Relaxed structures from a DFT study of these cases:
- an O vacancy with added 2 F near the interface of La-doped HfO2/SiO2 on Si(001)
- an O vacancy near the interface of La-doped HfO2/SiO2 on Si(001)

They can include metastable forms and reference structures, such as a clean host or a free molecule. Learned potentials proposed many of the starting structures, and made any amorphous part.

A periodic cell (F2H4Hf29La4O127Si122), relaxed in r2SCAN:
288
Lattice="10.8885 0 0 0 10.8885 0 -0.2157 0.2866 38.3443" pbc="T T T"
Si 7.355 1.49 0.122
Si 6.414 6.596 0.32
Si 3.552 9.475 0.3
Si 1.64 7.008 0.443
Si 9.253 3.966 0.455
Si 4.287 4.342 0.516
Si 9.958 10.037 0.49
Si 0.691 0.959 0.605
Si 5.524 2.613 1.483
Si 5.309 8.317 1.522
Si 10.872 8.201 1.643
Si 8.007 5.503 1.691
Si 2.492 0.031 1.782
Si 8.244 0.08 1.778
Si 10.748 2.774 1.816
Si 2.764 5.521 1.851
Si 4.028 1.413 2.933
Si 6.715 4.049 3.024
Si 9.431 6.874 2.98
Si 6.721 9.593 2.951
Si 1.302 4.142 3.075
Si 4.069 6.977 3.104
Si 9.426 1.476 3.236
Si 1.24 9.525 3.166
Si 5.351 0.051 4.343
Si 2.683 2.76 4.378
Si 5.385 5.491 4.379
Si 10.787 5.515 4.381
Si 8.069 8.226 4.351
Si 10.794 0.045 4.493
Si 8.032 2.809 4.516
Si 2.648 8.223 4.494
Si 3.996 4.152 5.748
Si 1.316 1.411 5.787
Si 6.665 1.399 5.79
Si 9.445 4.174 5.793
Si 1.256 6.845 5.789
Si 6.751 6.844 5.752
Si 4.019 9.608 5.784
Si 9.402 9.567 5.778
Si 5.323 2.786 7.137
Si 10.806 2.784 7.12
Si 2.622 5.478 7.127
Si 5.369 8.209 7.111
Si 10.783 8.223 7.135
Si 8.05 10.926 7.128
Si 2.658 0.055 7.163
Si 8.093 5.517 7.161
Si 3.98 1.434 8.524
Si 9.421 1.411 8.47
Si 1.266 4.131 8.498
Si 6.707 4.135 8.494
Si 3.991 6.851 8.474
Si 9.443 6.88 8.519
Si 1.27 9.574 8.504
Si 6.707 9.573 8.496
Si 10.803 0.083 9.84
Si 10.809 5.507 9.85
Si 5.366 10.958 9.849
Si 8.036 2.739 9.851
Si 2.592 2.768 9.875
Si 5.34 5.496 9.854
Si 2.63 8.19 9.859
Si 8.062 8.227 9.863
Si 9.431 4.111 11.14
Si 3.967 4.118 11.205
Si 6.704 6.857 11.219
Si 4.004 9.592 11.171
Si 9.42 9.628 11.175
Si 1.242 1.428 11.269
Si 6.669 1.414 11.29
Si 1.285 6.822 11.256
Si 8.063 5.412 12.497
Si 10.779 8.264 12.495
Si 5.228 2.764 12.647
Si 10.73 2.823 12.599
Si 2.635 5.403 12.633
Si 5.352 8.261 12.554
Si 2.67 10.933 12.556
Si 8.094 10.955 12.609
Si 9.443 6.815 13.755
Si 6.662 4.13 13.917
Si 4.01 6.859 13.877
Si 1.261 9.613 13.862
Si 9.386 1.484 14.004
Si 6.729 9.594 13.962
Si 3.862 1.398 14.106
Si 1.249 4.041 14.071
Si 0.271 0.44 15.101
Si 0.169 5.826 15.139
Si 7.901 7.899 15.11
Si 2.428 8.023 15.132
Si 5.596 5.769 15.213
Si 5.572 0.275 15.299
Si 7.731 2.59 15.333
Si 1.934 2.154 15.425
O 1.294 6.932 15.588
O 6.759 6.859 15.67
O 6.653 1.421 15.774
H 4.991 5.2 16.444
O 8.837 8.359 16.378
H 10.758 10.83 16.434
O 3.115 8.566 16.511
O 10.369 5.414 16.557
O 8.188 3.371 16.698
O 4.997 10.449 16.655
O 1.962 2.343 17.095
Si 3.737 9.761 17.389
O 2.59 10.826 17.704
Si 8.857 8.286 17.978
Si 10.46 5.603 18.142
Si 8.075 3.94 18.206
Si 1.852 1.243 18.317
O 7.174 5.284 18.325
O 7.373 7.944 18.506
O 9.392 9.704 18.495
O 0.308 0.803 18.632
O 9.843 7.082 18.576
O 9.553 4.396 18.738
O 1.081 5.554 18.709
O 4.243 9.142 18.799
O 7.428 2.787 19.114
O 5.122 6.668 19.069
Si 6.747 6.593 19.189
Si 10.245 10.682 19.469
O 2.511 1.695 19.718
Si 4.204 7.81 19.749
O 5.592 0.965 19.847
O 2.723 7.191 20.017
Si 1.946 5.747 20.07
O 3.116 4.633 20.163
Si 6.436 2.261 20.273
O 0.272 9.595 20.321
O 9.295 0.584 20.468
O 5.504 3.57 20.686
O 7.217 6.61 20.728
O 2.814 9.905 20.906
O 5.034 8.424 21.022
Hf 4.705 10.567 21.077
O 0.54 3.103 21.287
Si 4.195 4.312 21.326
O 0.893 5.658 21.308
F 9.496 5.121 21.435
La 9.992 7.549 21.48
Si 1.369 9.831 21.547
O 7.281 2.014 21.628
O 8.368 9.16 21.584
Hf 2.104 1.985 21.66
Hf 8.257 0.25 22.124
Si -0.052 4.333 22.101
O 4.818 5.584 22.096
O 1.015 0.366 22.262
O 3.901 0.95 22.329
Hf 6.731 8.198 22.298
O 3.415 3.421 22.425
O 6.238 10.349 22.392
O 1.043 8.633 22.533
La 7.22 4.443 22.625
F 9.408 3.351 22.814
O 7.803 6.722 23.115
O 9.53 0.414 23.569
O 0.417 4.567 23.599
O 10.175 7.385 23.718
O 5.225 8.104 23.803
Hf 4.37 6.374 23.941
O 2.516 6.853 23.884
O 1.931 1.989 23.953
O 5.761 2.653 24.051
Hf 3.968 1.812 24.192
O 7.518 9.047 24.283
Hf 0.373 0.812 24.458
O 6.126 5.188 24.49
Hf 1.007 7.954 24.588
Hf 8.589 7.425 24.93
O 1.31 10.018 25.033
O 4.139 10.862 25.023
Hf 5.847 9.738 25.204
Hf 10.741 4.37 25.491
O 8.931 5.429 25.522
O 10.385 2.224 25.648
O 0.62 6.21 25.69
Hf 5.957 3.698 25.828
O 4.167 5.868 25.893
O 9.876 8.478 26.121
O 4.188 2.674 26.177
O 7.656 2.933 26.393
O 2.238 8.016 26.361
O 4.822 8.685 26.536
Hf 2.809 9.924 26.599
O 6.691 10.866 26.595
O 1.528 4.077 26.762
Hf 2.306 6.008 26.8
O 7.449 7.405 26.783
O 1.821 0.842 27.041
Hf 5.414 6.886 27.341
Hf 9.191 2.022 27.394
O 6.334 5.06 27.36
O 9.886 4.125 27.514
Hf 8.328 5.492 27.542
O 9.749 10.951 27.626
Hf 3.272 1.992 27.898
Hf 9.092 8.826 27.927
O 4.154 10.907 27.948
O 3.803 6.035 28.308
Hf 6.228 0.346 28.495
O 1.132 6.156 28.464
O 1.878 9.542 28.486
O 9.284 6.865 28.628
O -0.109 2.184 28.763
Hf 0.705 4.084 28.784
O 7.68 1.794 28.921
Hf 0.492 0.224 28.977
O 5.112 2.14 29.049
O 7.499 9.612 28.985
O 2.554 3.424 29.142
O 5.84 7.241 29.276
O 8.06 4.699 29.429
O 10.47 9.205 29.376
O 2.39 0.954 29.655
Hf 1.251 7.759 29.737
O 3.313 8.04 29.94
Hf 3.345 10.056 30.026
Hf 6.771 3.299 30.137
O 5.355 10.245 30.139
Hf 4.201 6.178 30.253
O 5.165 4.428 30.522
O 0.004 4.669 30.65
Hf 6.539 8.634 30.612
Hf 9.144 5.92 30.827
O 2.252 5.804 30.867
O 8.194 7.662 30.871
O 0.009 0.546 31.039
O -0.128 7.195 31.008
La 3.655 2.357 31.193
O 1.536 9.241 31.254
O 6.16 2.01 31.655
O 1.237 2.922 31.728
O 7.929 4.231 31.824
Si 1.404 4.693 31.801
O 5.236 7.408 31.753
La 9.863 9.081 31.884
O 3.445 10.859 31.917
Si 0.123 1.766 32.1
O 9.495 2.275 32.241
O 7.307 9.611 32.435
O 3.01 4.298 32.565
O 9.285 6.475 32.895
Si 8.566 3.339 33.027
Hf 2.358 9.658 33.093
O 0.74 5.266 33.151
Si 6.096 1.959 33.281
Si 4.727 7.419 33.31
O 3.191 7.897 33.35
O 0.59 1.283 33.608
O 4.892 3.031 33.638
O 5.825 0.455 33.809
Si 4.047 4.449 33.799
Si 10.197 5.579 33.848
O 4.886 5.848 33.758
O 7.463 2.533 33.895
O 0.344 9.698 33.87
Si 6.545 9.861 33.852
O 9.443 4.157 34.088
O 5.583 8.558 34.094
O 3.124 10.633 34.654
Si 0.094 11.079 34.733
O 9.477 0.553 35.221
O 3.321 4.456 35.215
O 7.468 9.884 35.197
O 10.504 6.174 35.314
Si 2.655 0.409 36.017
O 2.792 2.026 36.01
O 1.031 11.025 36.054
Si 8.304 10.833 36.204
Si 2.527 3.584 36.305
O 0.979 4.067 36.288
Si 0.109 5.4 36.64
O 7.298 0.983 36.996
O 9.097 9.977 37.339
O 3.481 10.658 37.272
H 6.832 7.407 37.427
O 9.717 4.965 37.509
O 0.973 6.476 37.464
H 0.841 1.8 37.637
O 3.138 3.932 37.74
O 8.021 3.12 38.198
O 5.084 5.745 38.199
O 2.411 8.475 38.227

A periodic cell (F2H4Hf29La4O127Si122), relaxed in r2SCAN:
288
Lattice="10.8885 0 0 0 10.8885 0 -0.2157 0.2866 38.3443" pbc="T T T"
Si 7.354 1.482 0.122
Si 6.414 6.588 0.312
Si 3.553 9.469 0.295
Si 1.641 7.002 0.441
Si 9.249 3.958 0.455
Si 4.287 4.333 0.512
Si 9.956 10.029 0.489
Si 0.69 0.952 0.601
Si 5.527 2.608 1.481
Si 5.312 8.312 1.514
Si 10.875 8.196 1.642
Si 8.005 5.497 1.688
Si 2.494 0.026 1.776
Si 8.247 0.076 1.778
Si 10.75 2.769 1.811
Si 2.767 5.515 1.846
Si 4.03 1.408 2.928
Si 6.723 9.588 2.946
Si 6.716 4.045 3.023
Si 9.432 6.869 2.975
Si 1.305 4.137 3.069
Si 4.072 6.973 3.098
Si 9.43 1.473 3.234
Si 1.244 9.522 3.162
Si 5.355 0.048 4.337
Si 8.073 8.223 4.346
Si 2.687 2.758 4.372
Si 5.388 5.489 4.375
Si 10.791 5.513 4.375
Si 10.8 0.043 4.488
Si 8.037 2.807 4.512
Si 2.654 8.221 4.488
Si 4 4.15 5.742
Si 6.756 6.842 5.746
Si 1.322 1.41 5.781
Si 6.67 1.397 5.783
Si 9.451 4.173 5.788
Si 1.261 6.843 5.782
Si 4.025 9.606 5.778
Si 9.407 9.565 5.771
Si 5.329 2.786 7.129
Si 10.814 2.784 7.114
Si 2.629 5.478 7.121
Si 5.377 8.209 7.105
Si 10.791 8.223 7.127
Si 8.058 10.926 7.122
Si 2.666 0.055 7.155
Si 8.1 5.517 7.154
Si 3.988 1.435 8.516
Si 9.429 1.411 8.462
Si 1.275 4.131 8.491
Si 6.714 4.136 8.485
Si 3.999 6.852 8.466
Si 9.451 6.881 8.511
Si 1.278 9.575 8.494
Si 6.715 9.573 8.489
Si 5.376 0.073 9.841
Si 10.814 0.085 9.832
Si 8.046 2.742 9.841
Si 5.351 5.499 9.845
Si 10.818 5.51 9.841
Si 2.639 8.192 9.849
Si 2.603 2.77 9.867
Si 8.074 8.23 9.855
Si 9.44 4.115 11.13
Si 3.98 4.121 11.195
Si 1.295 6.825 11.246
Si 6.717 6.86 11.211
Si 4.013 9.595 11.16
Si 9.434 9.63 11.167
Si 1.254 1.431 11.26
Si 6.68 1.418 11.279
Si 8.076 5.416 12.491
Si 5.363 8.267 12.541
Si 10.793 8.268 12.491
Si 2.683 10.937 12.547
Si 5.244 2.771 12.638
Si 10.742 2.829 12.587
Si 2.647 5.408 12.618
Si 8.109 10.961 12.595
Si 9.456 6.819 13.751
Si 6.678 4.136 13.913
Si 4.021 6.863 13.862
Si 1.276 9.618 13.857
Si 6.742 9.603 13.942
Si 9.401 1.49 13.992
Si 3.879 1.405 14.092
Si 1.262 4.049 14.056
Si 0.286 0.448 15.089
Si 0.189 5.833 15.132
Si 7.906 7.907 15.093
Si 2.448 8.029 15.124
Si 5.604 5.776 15.202
Si 5.594 0.287 15.28
Si 7.754 2.6 15.327
Si 1.949 2.162 15.405
O 1.314 6.939 15.584
O 6.763 6.871 15.656
O 6.673 1.433 15.764
H 4.996 5.21 16.433
O 8.838 8.371 16.36
H 10.774 10.848 16.426
O 3.15 8.565 16.501
O 10.405 5.414 16.559
O 5.026 10.455 16.635
O 8.223 3.373 16.696
O 1.976 2.354 17.074
Si 3.766 9.772 17.368
O 2.612 10.834 17.662
Si 8.862 8.312 17.96
Si 10.465 5.634 18.139
Si 8.088 3.96 18.196
Si 1.883 1.247 18.291
O 7.189 5.306 18.285
O 7.387 7.966 18.507
O 9.4 9.735 18.454
O 0.346 0.799 18.631
O 9.847 7.11 18.558
O 9.56 4.431 18.748
O 1.078 5.613 18.741
O 4.278 9.174 18.783
O 7.421 2.816 19.103
O 5.161 6.691 19.093
Si 6.788 6.6 19.187
Si 10.277 10.666 19.449
O 2.562 1.706 19.678
Si 4.266 7.864 19.743
O 5.627 0.965 19.881
Si 2.02 5.827 20.034
O 2.769 7.269 20.008
O 3.174 4.713 20.121
Si 6.46 2.276 20.28
O 0.295 9.541 20.262
O 9.34 0.572 20.459
O 5.492 3.555 20.711
O 7.294 6.579 20.713
O 2.845 9.958 20.943
O 5.094 8.473 21.019
O 0.619 3.123 21.209
Hf 4.765 10.602 21.151
Si 4.179 4.305 21.327
O 0.993 5.723 21.333
La 9.885 7.531 21.504
Si 1.369 9.781 21.51
Hf 2.117 1.891 21.622
O 7.33 2.063 21.622
F 9.547 4.854 21.561
O 8.364 9.186 21.6
Si 0.199 4.415 21.995
O 4.838 5.541 22.142
O 0.944 0.326 22.179
Hf 8.419 0.374 22.19
O 3.916 1.003 22.356
O 3.303 3.45 22.373
Hf 6.75 8.268 22.352
O 1.045 8.571 22.48
O 6.279 10.417 22.483
La 7.154 4.458 22.675
O 7.808 6.731 23.095
O 9.508 1.609 23.236
O 0.103 4.313 23.555
F 9.803 10.141 23.617
O 10.176 7.282 23.711
O 5.159 8.147 23.773
O 1.86 1.94 23.917
O 2.501 6.853 23.855
O 5.647 2.749 24.034
Hf 4.351 6.401 23.954
Hf 3.876 1.829 24.243
Hf 0.173 0.852 24.29
O 7.461 8.98 24.348
O 6.16 5.243 24.543
Hf 0.972 7.982 24.555
Hf 8.591 7.379 24.949
O 1.278 10.045 25.005
O 4.082 10.881 25.041
Hf 5.793 9.744 25.206
Hf 10.707 4.31 25.542
O 8.915 5.395 25.548
O 0.651 6.119 25.584
O 10.372 2.151 25.722
Hf 5.916 3.708 25.851
O 4.136 5.836 25.888
O 9.885 8.402 26.138
O 4.154 2.661 26.212
O 2.18 8.002 26.341
O 7.612 2.921 26.402
O 4.798 8.655 26.518
Hf 2.713 9.934 26.574
O 6.657 10.869 26.587
O 1.508 4.044 26.792
Hf 2.269 5.996 26.791
O 7.446 7.363 26.809
O 1.772 0.821 27.137
Hf 5.391 6.874 27.348
Hf 9.156 1.986 27.425
O 6.295 5.041 27.393
O 9.862 4.099 27.524
Hf 8.294 5.463 27.568
O 9.7 10.913 27.658
Hf 3.245 1.963 27.939
Hf 9.073 8.79 27.941
O 4.12 10.879 27.951
O 3.774 6.024 28.305
Hf 6.192 0.317 28.497
O 1.092 6.138 28.45
O 1.846 9.505 28.495
O 9.259 6.826 28.66
O -0.153 2.163 28.792
Hf 0.685 4.057 28.803
O 7.639 1.763 28.937
O 7.465 9.572 28.973
Hf 0.469 11.088 28.986
O 5.08 2.104 29.082
O 2.527 3.397 29.181
O 5.813 7.22 29.281
O 8.038 4.66 29.445
O 10.443 9.173 29.39
O 2.365 0.925 29.697
Hf 1.227 7.729 29.748
O 3.287 8.011 29.959
Hf 3.325 10.025 30.02
O 5.334 10.217 30.142
Hf 6.743 3.268 30.16
Hf 4.177 6.15 30.252
O 5.142 4.401 30.532
Hf 6.517 8.61 30.621
O -0.022 4.644 30.664
Hf 9.12 5.898 30.838
O 2.223 5.776 30.862
O 8.171 7.641 30.885
O -0.15 7.167 31.021
O -0.017 0.522 31.055
La 3.631 2.315 31.228
O 1.506 9.213 31.265
O 6.143 1.985 31.68
O 1.216 2.9 31.746
O 7.905 4.211 31.843
Si 1.383 4.668 31.808
O 5.217 7.379 31.757
La 9.846 9.057 31.898
O 3.44 10.81 31.924
Si 0.099 1.744 32.113
O 9.473 2.256 32.261
O 7.283 9.595 32.442
O 2.995 4.282 32.569
O 9.265 6.458 32.907
Si 8.546 3.323 33.046
Hf 2.343 9.622 33.097
O 0.724 5.248 33.157
Si 6.08 1.94 33.305
Si 4.714 7.393 33.316
O 3.175 7.862 33.361
O 0.575 1.261 33.619
O 4.87 3.009 33.656
O 5.809 0.436 33.833
Si 4.031 4.432 33.806
O 4.88 5.824 33.766
O 7.444 2.519 33.919
Si 10.182 5.564 33.855
O 0.33 9.672 33.882
Si 6.526 9.84 33.862
O 9.426 4.143 34.103
O 5.565 8.535 34.1
O 3.104 10.616 34.651
Si 0.082 11.054 34.742
O 9.464 0.531 35.227
O 3.3 4.448 35.22
O 7.454 9.861 35.205
O 10.497 6.164 35.318
Si 2.642 0.395 36.015
O 2.776 2.013 36.007
O 1.02 11.005 36.063
Si 8.291 10.812 36.209
Si 2.515 3.569 36.309
O 0.967 4.054 36.302
Si 0.104 5.394 36.644
O 7.289 0.968 36.999
O 9.086 9.96 37.346
O 3.48 10.65 37.266
H 6.833 7.396 37.42
O 9.709 4.968 37.515
O 0.972 6.469 37.463
H 0.837 1.794 37.633
O 3.137 3.913 37.743
O 8.023 3.109 38.194
O 5.083 5.736 38.192
O 2.413 8.468 38.224

A periodic cell (F2H4Hf29La4O127Si122), relaxed in r2SCAN:
288
Lattice="10.8885 0 0 0 10.8885 0 -0.2157 0.2866 38.3443" pbc="T T T"
Si 7.352 1.486 0.119
Si 6.404 6.591 0.316
Si 3.547 9.472 0.3
Si 1.638 7.004 0.45
Si 9.249 3.961 0.455
Si 4.28 4.336 0.523
Si 9.955 10.034 0.491
Si 0.685 0.957 0.602
Si 5.52 2.609 1.484
Si 5.302 8.313 1.52
Si 10.866 8.197 1.643
Si 8 5.501 1.685
Si 2.486 0.03 1.779
Si 8.238 0.076 1.776
Si 10.741 2.77 1.817
Si 2.759 5.518 1.857
Si 4.019 1.412 2.931
Si 6.711 9.592 2.948
Si 6.708 4.049 3.021
Si 9.421 6.872 2.977
Si 1.292 4.14 3.075
Si 4.061 6.977 3.106
Si 9.416 1.474 3.235
Si 1.232 9.525 3.163
Si 5.339 0.049 4.34
Si 8.058 8.224 4.348
Si 2.672 2.758 4.375
Si 5.376 5.489 4.377
Si 10.775 5.514 4.379
Si 10.784 0.043 4.49
Si 8.021 2.808 4.513
Si 2.638 8.224 4.492
Si 3.983 4.152 5.743
Si 6.739 6.843 5.748
Si 1.303 1.411 5.783
Si 6.652 1.399 5.785
Si 9.432 4.174 5.79
Si 1.243 6.845 5.785
Si 4.007 9.608 5.782
Si 9.389 9.566 5.774
Si 5.307 2.785 7.131
Si 10.79 2.782 7.115
Si 2.609 5.478 7.121
Si 5.355 8.206 7.107
Si 10.77 8.224 7.13
Si 8.037 10.925 7.123
Si 2.644 0.055 7.159
Si 8.08 5.516 7.158
Si 3.962 1.437 8.52
Si 9.405 1.409 8.466
Si 1.248 4.133 8.488
Si 6.69 4.134 8.487
Si 3.976 6.85 8.471
Si 9.428 6.882 8.513
Si 1.254 9.576 8.499
Si 6.691 9.573 8.488
Si 10.786 0.082 9.839
Si 8.016 2.735 9.843
Si 5.325 5.492 9.85
Si 10.793 5.508 9.841
Si 5.346 10.956 9.839
Si 2.569 2.772 9.866
Si 2.612 8.191 9.853
Si 8.048 8.231 9.856
Si 9.411 4.111 11.123
Si 3.942 4.119 11.197
Si 1.266 6.824 11.248
Si 6.69 6.859 11.209
Si 3.983 9.595 11.165
Si 9.403 9.628 11.176
Si 1.222 1.433 11.264
Si 6.646 1.409 11.279
Si 8.049 5.411 12.483
Si 5.334 8.263 12.54
Si 10.76 8.259 12.496
Si 5.19 2.747 12.63
Si 10.705 2.83 12.588
Si 2.619 5.415 12.626
Si 2.649 10.938 12.551
Si 8.073 10.958 12.604
Si 9.43 6.801 13.759
Si 6.622 4.127 13.869
Si 3.992 6.876 13.876
Si 1.238 9.621 13.856
Si 6.709 9.589 13.95
Si 9.355 1.499 13.998
Si 1.228 4.052 14.05
Si 3.836 1.388 14.119
Si 0.239 0.447 15.085
Si 0.177 5.836 15.146
Si 7.872 7.882 15.09
Si 2.422 8.055 15.138
Si 5.57 5.755 15.188
Si 5.555 0.255 15.303
Si 7.673 2.606 15.301
Si 1.89 2.168 15.404
O 1.301 6.949 15.574
O 6.739 6.834 15.655
O 6.627 1.416 15.761
H 4.971 5.172 16.416
O 8.797 8.341 16.361
H 10.736 10.842 16.423
O 3.076 8.6 16.541
O 8.058 3.455 16.642
O 10.443 5.424 16.587
O 5.026 10.404 16.673
O 1.86 2.39 17.068
Si 3.719 9.8 17.398
O 2.637 10.935 17.659
Si 8.792 8.273 17.961
Si 7.999 3.946 18.181
Si 10.391 5.582 18.174
Si 1.817 1.293 18.298
O 7.108 5.29 18.402
O 7.295 7.96 18.476
O 9.34 9.691 18.457
O 0.319 0.725 18.629
O 9.507 4.321 18.637
O 9.735 7.05 18.571
O 0.94 5.566 18.912
O 4.128 9.208 18.869
O 7.377 2.751 19.045
O 5.012 6.726 18.999
Si 6.637 6.634 19.173
Si 10.222 10.62 19.448
O 2.451 1.823 19.675
O 5.593 0.961 19.84
Si 4.111 7.821 19.758
O 2.63 7.221 20.069
O 3.125 4.673 20.169
Si 1.931 5.741 20.165
Si 6.449 2.253 20.261
O 0.196 9.491 20.302
O 9.304 0.565 20.442
O 5.496 3.549 20.661
O 6.978 6.739 20.738
O 2.629 10.243 20.909
F 9.059 5.193 21.031
Hf 4.678 10.547 21.007
O 4.862 8.428 21.075
Si 4.16 4.209 21.332
O 0.992 5.584 21.529
La 9.859 7.34 21.49
O 7.346 2.048 21.596
O 0.63 2.978 21.642
O 8.42 9.132 21.607
Si 1.234 9.766 21.557
Hf 2.137 1.659 21.662
Hf 8.272 0.236 22.098
O 4.763 5.461 22.161
O 6.267 10.345 22.232
O 0.787 0.246 22.334
O 3.356 3.259 22.339
Hf 6.701 8.255 22.277
O 4.001 0.885 22.363
Si 0.574 4.294 22.509
La 7.251 4.559 22.484
O 1.091 8.511 22.498
O 7.858 6.786 23.044
F 9.879 4.36 23.102
O 9.421 0.54 23.62
O 10.217 7.277 23.733
O 5.255 8.097 23.813
O 1.212 4.333 23.95
O 1.988 1.752 23.953
O 5.74 2.741 24.001
Hf 4.415 6.355 23.966
O 2.565 6.862 23.971
Hf 4.002 1.798 24.212
O 7.519 9.077 24.255
Hf 0.336 0.766 24.48
O 6.244 5.271 24.471
Hf 1.015 7.941 24.606
Hf 8.595 7.426 24.905
O 4.222 10.846 25.048
O 1.308 9.985 25.053
Hf 5.887 9.692 25.285
Hf -0.097 4.381 25.52
O 10.411 2.263 25.631
O 8.963 5.463 25.554
O 0.616 6.232 25.743
Hf 5.999 3.749 25.776
O 4.224 5.781 25.899
O 9.868 8.522 26.061
O 4.245 2.671 26.179
O 7.664 2.902 26.343
O 2.253 8.01 26.395
O 4.808 8.644 26.57
Hf 2.832 9.918 26.606
O 6.764 10.8 26.662
O 1.547 4.08 26.809
Hf 2.346 6 26.791
O 7.455 7.463 26.766
O 1.85 0.847 27.048
Hf 9.198 2.051 27.379
O 6.405 5.064 27.361
Hf 5.448 6.86 27.359
O 9.914 4.143 27.521
Hf 8.386 5.543 27.555
O 9.78 10.983 27.583
Hf 3.315 1.996 27.896
Hf 9.095 8.885 27.884
O 4.191 10.911 27.945
O 3.833 6.014 28.305
Hf 6.254 0.357 28.535
O 1.175 6.153 28.473
O 1.899 9.559 28.481
O 9.325 6.943 28.593
O -0.091 2.2 28.761
Hf 0.745 4.088 28.808
O 7.707 1.827 28.918
Hf 0.523 0.253 28.954
O 7.549 9.641 29.045
O 5.136 2.141 29.071
O 2.591 3.417 29.154
O 5.866 7.242 29.281
O 10.486 9.244 29.344
O 8.103 4.738 29.445
O 2.42 0.955 29.655
Hf 1.245 7.783 29.698
O 3.312 8.031 29.91
Hf 3.356 10.052 30.034
Hf 6.805 3.329 30.146
O 5.368 10.238 30.151
Hf 4.206 6.182 30.255
O 5.195 4.442 30.529
Hf 6.561 8.63 30.623
O 0.027 4.679 30.675
O 2.286 5.775 30.883
Hf 9.175 5.924 30.864
O 8.21 7.65 30.887
O 0.036 0.552 31.028
O -0.109 7.221 30.997
La 3.684 2.357 31.196
O 1.56 9.247 31.238
O 6.192 2.022 31.657
O 1.258 2.919 31.729
O 7.952 4.23 31.838
Si 1.431 4.685 31.822
O 5.233 7.415 31.753
La 9.877 9.121 31.843
O 3.459 10.857 31.924
Si 0.143 1.765 32.096
O 9.512 2.268 32.233
O 7.323 9.61 32.44
O 3.026 4.274 32.594
O 9.311 6.458 32.906
Si 8.593 3.329 33.033
Hf 2.364 9.655 33.09
O 0.772 5.267 33.172
Si 6.124 1.961 33.283
Si 4.73 7.42 33.312
O 3.193 7.894 33.355
O 0.6 1.282 33.607
O 4.928 3.036 33.651
O 5.84 0.457 33.804
Si 4.071 4.445 33.816
O 4.896 5.852 33.763
O 7.494 2.521 33.903
Si 10.225 5.568 33.861
O 0.345 9.699 33.854
Si 6.554 9.86 33.853
O 9.479 4.139 34.093
O 5.587 8.561 34.091
O 3.13 10.626 34.653
Si 0.098 11.074 34.727
O 9.482 0.548 35.218
O 3.356 4.45 35.24
O 7.47 9.88 35.201
O 10.511 6.171 35.326
Si 2.658 0.402 36.015
O 2.796 2.019 36.01
O 1.034 11.015 36.048
Si 8.308 10.831 36.203
Si 2.537 3.576 36.31
O 0.99 4.064 36.279
Si 0.118 5.391 36.647
O 7.301 0.983 36.992
O 9.099 9.975 37.339
O 3.481 10.651 37.272
H 6.817 7.403 37.421
O 9.725 4.95 37.511
O 0.979 6.463 37.474
H 0.828 1.796 37.631
O 3.126 3.916 37.757
O 8.014 3.119 38.197
O 5.073 5.739 38.199
O 2.405 8.472 38.23
